Computed values

r²SCAN predicts that LaRu2Sn2B [No. 123] has a quadrupole coupling size (B) of 1.82 MHz and a highest NQR line (B) of 0.909 MHz.